Simulation summary

compound; system; method; result
first transition state in the aqueous cleavage of the Ga-O bond of Ga(OH)2(H2O)-OGa(OH)2(H2O) (a cluster model of Ga2O3) by HF2⁻ with NH4⁺; "3 further explicit waters, etchant at 1 mol/L, its parts already together, a path on which the metal first binds the new group; at this point: Ga-F forms"; B3LYP-D4/C-PCM; "Ga–O_LG distance (LG: leaving group) 1.903 angstrom; imaginary-mode frequency νi (magnitude) 108 1/cm; r(Ga–F, forming) 2.488 angstrom; angle of the bond being formed to the leaving-group bond 82 °"
first transition state in the aqueous cleavage of the Ga-O bond of Ga(OH)2(H2O)-OGa(OH)2(H2O) (a cluster model of Ga2O3) by H2O2 (keeping its O-O bond); "3 further explicit waters, etchant at 1 mol/L, a path on which the metal first binds the new group; at this point: Ga-O forms"; B3LYP-D4/C-PCM; "Ga–O_LG distance (LG: leaving group) 1.906 angstrom; imaginary-mode frequency νi (magnitude) 55 1/cm; r(Ga–O, forming) 2.797 angstrom; angle of the bond being formed to the leaving-group bond 73 °"
second intermediate in the aqueous cleavage of the Ga-O bond of [Ga(OH)3-OSi(OH)3]⁻ (a cluster model of a silicate of Ga) by HF with H3O⁺; "3 further explicit waters, etchant at 1 mol/L, its parts already together, a path on which the metal first binds the new group; at this point: with the bond whole and a new group other than water on the metal"; B3LYP-D4/C-PCM; "Ga–O_LG distance (LG: leaving group) 2.045 angstrom; Ga–F bond distance (new bond) 1.840 angstrom; new bond–leaving group bond angle 91 °"
the second transition state in the aqueous cleavage of the Ga-O bond of Ga(OH)2(H2O)-OZn(OH)(H2O)2 (a cluster model of an oxide of In, Ga, Zn or Sn, such as IGZO or ITO) by HF; "3 further explicit waters, etchant at 1 mol/L, a path on which the metal first binds the new group; at this point: Ga-O breaks"; B3LYP-D4/C-PCM; "Ga–O_LG distance (LG: leaving group) 2.821 angstrom; imaginary-mode frequency νi (magnitude) 86 1/cm"
first transition state in the aqueous cleavage of the Ga-O bond of Ga(OH)2(H2O)-OGa(OH)2(H2O) (a cluster model of Ga2O3) by oxalic acid; "3 further explicit waters, etchant at 1 mol/L, a path on which the metal first binds the new group; at this point: Ga-O forms"; B3LYP-D4/C-PCM; "Ga–O_LG distance (LG: leaving group) 1.899 angstrom; imaginary-mode frequency νi (magnitude) 51 1/cm; r(Ga–O, forming) 3.230 angstrom; angle of the bond being formed to the leaving-group bond 79 °"
transition state in the aqueous cleavage of the Ga-O bond of GaF2(H2O)-OGa(OH)2(H2O) (a cluster model of Ga2O3) by OH⁻; "3 further explicit waters, etchant at 1 mol/L, hydrolysis; at this point: Ga-O breaks"; B3LYP-D4/C-PCM; "Ga–O_LG distance (LG: leaving group) 2.749 angstrom; imaginary-mode frequency νi (magnitude) 49 1/cm"
gaseous GaO⁻; singlet, anion of: gallium monoxide; ωB97X-D3(BJ); internuclear separation R(Ga–O) 1.709 angstrom
first transition state in the aqueous cleavage of the Ga-O bond of Ga(OH)2(H2O)-OZn(OH)(H2O)2 (a cluster model of an oxide of In, Ga, Zn or Sn, such as IGZO or ITO) by H2O2 (keeping its O-O bond); "3 further explicit waters, etchant at 1 mol/L, a path on which the metal first binds the new group; at this point: Ga-O forms and H transfer"; B3LYP-D4/C-PCM; "Ga–O_LG distance (LG: leaving group) 1.923 angstrom; imaginary-mode frequency νi (magnitude) 408 1/cm; r(Ga–O, forming) 2.250 angstrom; angle of the bond being formed to the leaving-group bond 85 °"
the intermediate in the aqueous cleavage of the Ga-O bond of Ga(OH)2(H2O)-OIn(OH)2(H2O) (a cluster model of an oxide of In, Ga, Zn or Sn, such as IGZO or ITO) by H2O2 (keeping its O-O bond); "3 further explicit waters, etchant at 1 mol/L, a path on which the metal first binds the new group; at this point: with the bond whole and a new group other than water on the metal"; B3LYP-D4/C-PCM; Ga–O_LG distance (LG: leaving group) 1.898 angstrom
second transition state in the aqueous cleavage of the Ga-O bond of Ga(OH)2(H2O)-OSi(OH)3 (a cluster model of a silicate of Ga) by HF2⁻; "3 further explicit waters, etchant at 1 mol/L, a path on which the metal first binds the new group; at this point: Ga-F forms"; B3LYP-D4/C-PCM; "Ga–O_LG distance (LG: leaving group) 1.843 angstrom; imaginary-mode frequency νi (magnitude) 99 1/cm; r(Ga–F, forming) 2.761 angstrom; angle of the bond being formed to the leaving-group bond 85 °"
protonolysis reaction GaF3(g) + HCOOH(g) → Ga(HCOO)F2(g) + HF(g); -; ωB97X-D3(BJ); "length of the newly formed Ga–O bond in the first product 1.98 angstrom; Ga–O Mayer bond order in the first product (new bond) 1.19; Hirshfeld charge q(Ga) in the first product 0.72 e; H-F distance (new bond, second product) 0.93 angstrom; Mayer bond order of the second product's new hydrogen–fluorine bond 0.97"
third transition state in the aqueous cleavage of the Ga-O bond of Ga(OH)2(H2O)-OIn(OH)2(H2O) (a cluster model of an oxide of In, Ga, Zn or Sn, such as IGZO or ITO) by HF with H3O⁺; "3 further explicit waters, etchant at 1 mol/L, its parts already together, a path on which the metal first binds the new group; at this point: Ga-O breaks and H transfer"; B3LYP-D4/C-PCM; "Ga–O_LG distance (LG: leaving group) 2.367 angstrom; imaginary-mode frequency νi (magnitude) 500 1/cm"
first transition state in the aqueous cleavage of the Ga-O bond of Ga(OH)2(H2O)-OIn(OH)2(H2O) (a cluster model of an oxide of In, Ga, Zn or Sn, such as IGZO or ITO) by HF2⁻; "3 further explicit waters, etchant at 1 mol/L, a path on which the metal first binds the new group; at this point: Ga-F forms"; B3LYP-D4/C-PCM; "Ga–O_LG distance (LG: leaving group) 1.895 angstrom; imaginary-mode frequency νi (magnitude) 100 1/cm; r(Ga–F, forming) 2.442 angstrom; angle of the bond being formed to the leaving-group bond 81 °"